Simulation summary

Compound  Symmetry  System  Theory  Remark  Result
amorphous phase of In-Ga-Zn-O with 3:1:2 cation stoichiometry  -  O atom (neighbours In at 2.11 Å (which has 6 O), In at 2.14 Å (6 O), In at 2.18 Å (6 O), In at 2.43 Å (7 O), Zn at 2.49 Å (5 O)), defect-free, quenched sample 6, 1 eV broadening, energy scale calibrated to ZnO's measured peak  r2SCAN with half a core hole  such values missed their lab check; a learned potential made the glass  O K-edge XANES onset energy at σ = 0.25 Mb 531.62 eV; center of mass of the O K-edge XAS spectrum between 528 and 548 eV 538.62 eV; O K-edge XAS peak position (1st of 2 peaks) 533.2 eV; O K-edge XAS peak position (peak 2 of 2) 539.2 eV
ZnTe (F-43m) with Al replacing 1.56% of the Zn atoms (2.8×10²⁰ cm⁻³)  -  periodic array of neutral dopants, at the undoped r2SCAN+rVV10 lattice, no spin-orbit coupling  LAK on r2SCAN geometries  not checked against measurements; the sampled k-points may miss some valleys  εF − εc for the undoped host with a jellium background at matched electron concentration 0.395 eV
SiO2(101) (α-cristobalite, 4.9 single silanols/nm²)  -  reaction O-Hf(OiPr)3* → O-Hf(OH)(OiPr)2* + MeCH=CH2 (alkene elimination; following O-H* + Hf(OiPr)4 → O-Hf(OiPr)3* + iPrOH; the grafted Hf is bonded to one O and one OH of the surface), 1.63 nm² cell  rev-vdW-DF2//r2SCAN+rVV10  not checked against measurements  reaction energy ΔE with the products at infinite separation 1.04 eV; E_rxn to the separated products, at the best site found 0.87 eV; reaction energy to the adsorbed products, before desorption 0.53 eV; desorption energy of the gas-phase product 0.51 eV
regular arsenic-arsenic bond near the interface of Al2O3 with the arsenic-terminated (001) face of GaAs  -  1.0 Å into the GaAs from interface 1, the upper As-terminated (001) face of GaAs against Al2O3, total charge +1, reaction: among the atoms of As-H-As, a step that breaks As-As and As-H and forms As-As and As-H  HISS  one path at one site in one model; not checked against measurements  ΔE = E_final − E_initial -0.30 eV
rutile TiO2  P42/mnm  Y on Ti's site, net spin 1 μB at charge 0 and 0 μB at charge -1  HSE06  depends on the cell's size; the host also self-traps holes; such energies were too low in their lab check  vertical valence-band-to-defect transition energy, initial charge 0 1.70 eV
gas-phase dissociative ionization e⁻ + In(NMe2)3 → In(NMe2)2 + NMe2⁺ (rearranged) + 2 e⁻  -  -  r2SCAN-D4//ωB97X-D3(BJ)  not checked against measurements  reaction threshold energy from thermochemistry at 0 K 7.88 eV
interstitial O in the Pt(111) subsurface  -  the most weakly bound atom of an adsorbed layer of 14.8 O atoms/nm² (7 per cell), with the others left on the surface, most stable site up to 2.15 Å deep  rev-vdW-DF2  a host atom moved far off its site; metastable, as a structure with a displaced host atom lies lower  height of O relative to the top atomic plane of the clean surface -0.51 Å; nearest-neighbor O–Pt distance 1.96 Å; nearest-neighbor O–O distance between this atom and the rest of the layer 2.62 Å; partial charge on O from Bader analysis -0.75 e
SiO2/4H-SiC stack with (0001) and (000-1) interfaces  -  C atom (bonded to 1 H at 1.08 Å and 3 Si at 1.86 to 1.87 Å; bonded to the added H; 3.9 Å into the 4H-SiC from the interface at the Si face (0001) of 4H-SiC) at a Si vacancy with added 3 H (charge 0; spin moment 1 μB; 3.1 Å into the 4H-SiC from the interface at the Si face (0001) of 4H-SiC) in a stack  HSE06 ΔSCF  atoms' shifts narrowly missed their lab check; one small model of the interface; the mean of any spin-split line  C 1s CLS vs. the same atom with the defect absent 0.01 eV
4H-SiC  -  Li atom occupying a C lattice site (Li_C), 4H polytype, quasi-cubic (k) C site, charge +1, Li relaxed off the site, like an interstitial beside a vacancy, no free-carrier scattering, 1e20 defects/cm³, averaged over directions  PBEsol (partly with r2SCAN force constants) + T-matrix and Boltzmann transport  the same calculation in r2SCAN missed its lab check on dopants that give free carriers; the defect's scattering is probably a little low; from a small supercell, whose images affect the defect strongly; sensitive to a small gap between the defect's levels  thermal conductivity (lattice part, 200 K) 193 W m⁻¹ K⁻¹; thermal conductivity (lattice part, 400 K) 97.4 W m⁻¹ K⁻¹; thermal conductivity (lattice part, 600 K) 70.3 W m⁻¹ K⁻¹
sellaite (MgF2)  -  Ag interstitial defect (Ag_i)  r2SCAN  the spin is unsure; a lower state may be missing; the guest may have taken a host atom's site  number of singly occupied orbitals in the +2 charge state 1; number of singly occupied orbitals in the +1 charge state 0.0; number of singly occupied orbitals in the -1 charge state 0.0; Ag site-projected magnetic moment inside the PAW augmentation sphere, defect charge +2 0.61 μB
F occupying the oxygen site in amorphous 2:1:1 In-Ga-Zn oxide  -  at an O site originally bonded to Ga at 1.79 Å, Zn at 1.93 Å, In at 2.08 Å  r2SCAN  a learned potential made the glass; not checked against measurements; one site in one model  Fermi level, counted upwards from the conduction band minimum, at which the ion takes two electrons and parts into a neutral O vacancy and a distant ion (charge +1) 0.82 eV
pristine InP(110)  -  reaction PH2C(CH3)3(g) → PHC(CH3)3* + H* (dissociative adsorption; PHC(CH3)3 goes to the In atom and H to the P atom) at two top atoms that face each other across a trough (bare In and bare P), 1.47 nm² cell  transition-state theory on RPBE//r2SCAN+rVV10  r2SCAN+rVV10 missed its lab check on barriers  common logarithm of the rate coefficient in s⁻¹ for reaction from the adsorbed state at T = 400 °C 8.5; common logarithm of the rate coefficient in s⁻¹ for reaction from the adsorbed state at T = 550 °C 9.3; common logarithm of the rate coefficient in s⁻¹ for reaction from the adsorbed state at T = 700 °C 9.8
amorphous In-Ga-Zn oxide (In:Ga:Zn = 2:3:1)  -  O atom (bonded to 2 In, 1 Ga and 1 Zn; 3.36 Å from the defect) at interstitial H (charge -1; as a hydroxyl; nearest metals In at 2.6 Å, Ga at 2.6 Å, In at 2.7 Å, Ga at 2.8 Å and In at 2.8 Å)  r2SCAN  such values missed their lab check; a learned potential made the glass; metals trap two of the electrons, and in HSE06 such forms are almost never as stable as charge +1; includes a lasting rearrangement of the glass  electric quadrupole coupling constant C_Q of the O-17 nucleus -4.84 MHz; asymmetry parameter of the nuclear quadrupole interaction 0.56
zinc-blende SiGe  F-43m  Zn on Si's site, an ordered alloy, charge 0, spin 1, about C3v symmetry, nucleus: Si with 4 Ge at 2.37 to 2.41 Å, 2.37 Å from the atom with the most spin, mean of 3 alike  HSE06  probably depends on the cell's size  spin-up minus spin-down electron count in the atom's Voronoi cell 0.011 electrons; l = 0 projected spin population in the atom's PAW sphere -0.001 electrons; PAW-sphere p spin population of the atom 0.003 electrons; d-projected spin magnetization within the atom's PAW sphere 0.002 electrons
reaction 3 Rh(acac)3(g) + 4/3 Si3H8(g) → Rh3Si4(s) + 9 CH3CCH(g) + 9 CH2CO(g) + 5/6 H2(g) + 9 H2O(g)  -  acac: acetylacetonate  r2SCAN+rVV10//rev-vdW-DF2  this method missed its lab check, putting depositions too far uphill  ΔEel for the reaction 24.33 eV; reaction free energy at 200 °C with each gas at 1 bar 4.14 eV; reaction free energy at 300 °C with each gas at 1 bar 0.28 eV; reaction free energy at 400 °C with each gas at 1 bar -3.55 eV
diamond (Fd-3m) with 0.781% of the C atoms replaced by Sb (1.4×10²¹ cm⁻³)  -  periodic array of neutral dopants, at the undoped r2SCAN lattice  r2SCAN  the same calculation in HSE06 missed its lab check  SOC-induced change in the optical effective mass (undoped host, rigid-band approximation, same electron concentration) 0.0 %
reaction Rh(CH2CHCHCH2)(Cp)* → Rh(CH2CHCCH2)(Cp)* + H* on Rh(211) precovered with 7.3 CO per nm²  -  1.78 nm² cell  RPBE//rev-vdW-DF2  it binds differently on the clean surface  ETS(covered) − ETS(clean), both relative to the gas phase 0.86 eV
Ru occupying Al sites at the coincidence-lattice interface of Al3Sc(111) against N-terminated TiN(111)  -  one solute atom per 0.87 nm², matched at 1:4 surface cells, rotated by 0°, TiN strained by -3.4% and -3.4%  PBEsol  the same calculation in r2SCAN missed its lab check; an idealized interface, with no sites tried inside the TiN; the conductor would break within itself first  change in ideal work of separation per segregant atom, Rice-Wang thermodynamic model, segregant on the Al3Sc fracture surface (negative if embrittling) 0.55 eV
gas-phase formation of Al(CH3)(PH2)Cl and CH4 from Al(CH3)2Cl and PH3 by protonolysis  -  -  transition-state theory with Eckart tunneling on PW6B95-D3(BJ)//ωB97X-D3(BJ)  the same calculation in ωB97M-V missed its lab check on rates  log10 k at 100 °C (high-pressure limit, k in cm³ molecule⁻¹ s⁻¹) -26.4; log10 k at 200 °C (high-pressure limit, k in cm³ molecule⁻¹ s⁻¹) -23.7; log10 k at 300 °C (high-pressure limit, k in cm³ molecule⁻¹ s⁻¹) -21.9; log10 k at 400 °C (high-pressure limit, k in cm³ molecule⁻¹ s⁻¹) -20.6
vapor-phase ligand metathesis of MoI4 with BCl3 giving MoClI3 and BCl2I  -  -  transition-state theory with Eckart tunneling on PW6B95-D3(BJ)//ωB97X-D3(BJ)  not checked against measurements  log10 k at 100 °C (high-pressure limit, k in cm³ molecule⁻¹ s⁻¹) -19.7; log10 k at 200 °C (high-pressure limit, k in cm³ molecule⁻¹ s⁻¹) -18.5; log10 k at 300 °C (high-pressure limit, k in cm³ molecule⁻¹ s⁻¹) -17.8; log10 k at 400 °C (high-pressure limit, k in cm³ molecule⁻¹ s⁻¹) -17.2
pristine (111) facet of Al  -  ordered monolayer of the phosphonic acid C6H6F9O3P (R-PO(OH)2 → RPO3H* + ½ H2, R = 1H,1H,2H,2H-perfluorohexyl), 2.42 molecules per nm², 1 per cell  BEEF-vdW on rev-vdW-DF2 geometries  not checked against measurements  bare-surface work function Φ0 4.27 eV
diffusion of the pair of substitutional Ti and a vacancy on Si sites along the (211) twin boundary in C11b MoSi2  -  -  PBEsol  not checked against measurements  energy barrier to migration along [1-20] 2.98 eV; energy barrier to migration along [21-5] 3.18 eV; lowest-direction migration energy relative to bulk 1.86 eV
Ce_Ti-doped cubic SrTiO3 (Pm-3m) at 6.25% Ti-site occupancy (1.0×10^21 cm^-3)  -  periodic array of neutral dopants, at the undoped r2SCAN lattice, no spin-orbit coupling  LAK on r2SCAN geometries  not checked against measurements; forms that distort the whole host were lower  shift of the valence band maximum on doping, referenced to the host atomic cores -0.039 eV; remaining spectral weight at the top of the valence band 99 %; Ce-projected weight of the valence-band edge 0.0 %; ΔE_CBM (doped minus undoped, host cores aligned) 0.058 eV; remaining spectral weight at the bottom of the conduction band 76 %; percentage contribution of cerium to the conduction band minimum (CBM) 0.2 %
V_N near the HfO2/GaN(0001) interface  -  1.5 Å into the GaN from interface 1, the Ga face, (0001), of GaN against HfO2  HSE06  one site in one model; a metastable level; the defect moves or rebonds away from this site; includes a wider rearrangement of the stack; this method missed its lab check  energy of the +3/+2 transition level relative to the valence-band edge of GaN 1.89 eV; energy of the +2/+1 transition level relative to the valence-band edge of GaN 1.46 eV
Ti at the Rh(111)/β-Si3N4(0001) coincidence interface  -  one solute atom per 1.56 nm², matched at 25:3 surface cells, rotated by 30°, Si3N4 strained by 2% and 2%  r2SCAN  this method missed its lab check; an idealized interface, with no sites tried inside the Si3N4; the host has moments that may be an artifact; the fracture surfaces are metastable; includes a transfer of charge that parted faces wouldn't have  change in ideal work of separation per segregant atom, Rice-Wang thermodynamic model, segregant on the Si3N4 fracture surface (negative if embrittling) 1.79 eV; change in ideal work of separation per unit area on solute segregation, solute remaining on the Si3N4 surface 0.18 J m-2
Ge(100)(2×1)-H, one H atop each dimer atom  -  etch step I(g) → I (on its neighbour Ge), with the surface's Ge-Ge (the named bond) parted, and Ge-H formed (the first reaction of I• near the Ge-Ge dimer bond of (*Ge)2(*GeH)GeI), 1.28 nm² cell  r2SCAN+rVV10  -  germanium-iodine distance in the transition-state geometry, for the bond that forms 2.93 Å; ω_imag at the TS, lower bound on its absolute value 37 cm⁻¹
clean monoclinic HfO2(001) surface  -  surface O atom (bonded to 2 Hf; level with the adsorbate-free surface's top heavy atom) beside reacted Cl2 (split into Cl (on Hf) and Cl (on O)), coverage 0.95 per nm²  HSE06 ΔSCF on r2SCAN+rVV10 geometries  its lab check passed, but had no case like this; the surface is metastable, as it has a lower form; other products may be lower  EB(O 1s) (adsorbate-free surface E_vac = 0, calibrated to one experimental line) 534.99 eV; oxygen 1s core-electron binding energy shift (ΔCEBE) from the same level in the substrate -1.05 eV
AlN(10-10) passivated with one NH2 group per top-layer Al and one H atom per top-layer N  -  reaction N-H* + N-Ti(NH2)3* → (N)2Ti(NH2)2* + NH3 (condensation; following N-H* + TiCl4 → N-TiCl3* + HCl and then N-TiCl3* + NH3 → N-TiCl2(NH2)* + HCl and then N-TiCl2(NH2)* + NH3 → N-TiCl(NH2)2* + HCl and then N-TiCl(NH2)2* + NH3 → N-Ti(NH2)3* + HCl; the grafted Ti is bonded to one NH and one NH2 of the surface), 0.93 nm² cell  r2SCAN+rVV10  -  position of the slab's highest filled level on the vacuum scale following the reaction and release of any volatile product -4.44 eV; post-reaction slab LUMO (vs. vacuum, any volatile product removed) -1.77 eV; post-step minus pre-step surface dipole moment per cell (outward positive, any released gas excluded) 0.56 e Å
SiH2F* → SiH2* + F* on the Ni/Si-terminated NiSi(010) surface (lattice parameters b < a < c)  -  -  harmonic transition-state theory on rev-vdW-DF2  this method missed its lab check on barriers; a bond is so stretched that an adsorbate may be little more than its pieces  log10(k1/s⁻¹), forward step, T = 200 °C 9.2; log10(k1/s⁻¹), forward step, T = 300 °C 9.8; log10(k1/s⁻¹), forward step, T = 400 °C 10.2
V_O with H and F added, near the amorphous HfO2/amorphous InGaZnO4 interface  -  0.0 Å into the amorphous HfO2 from interface 1  HISS  one site in one model; shallow levels aren't counted  charge state stable throughout the band gap of amorphous InGaZnO4 2 e
amorphous phase of In-Ga-Zn-O with 10:1:1 cation stoichiometry  -  In atom (bonded to 5 O; 3.97 Å from the defect) at an O vacancy holding two H (charge +2; as one H on metal and a hydroxyl; the missing O was bonded to 2 In and 1 Ga; nearest metals Ga at 1.8 Å, In at 2.0 Å, In at 2.3 Å, In at 3.2 Å and In at 3.5 Å)  r2SCAN  not checked against measurements; a learned potential made the glass; without the cell's charged background, about 0.2 eV higher per unit of positive charge; with the core hole its sign may differ  In 1s binding energy shift in the initial-state approximation, relative to the In mean in the pristine film 0.14 eV; In 1s binding energy shift in the initial-state approximation, relative to the same atom without the defect 0.09 eV
amorphous-phase InGaZnO4  -  reaction In-O + H2S → In-SH + H-O of one molecule with one In-O bond, at one 2.13 Å bond picked as typical, with the attacked In bonded to 6 O, and the leaving O to 1 Ga and 2 In at angles of 98° and 136° to the bond  PBE0-D3(BJ) on r2SCAN+rVV10 geometries  a learned potential made the glass; the molecule falls apart with no barrier  calculated Γ-point band gap of the product supercell 3.19 eV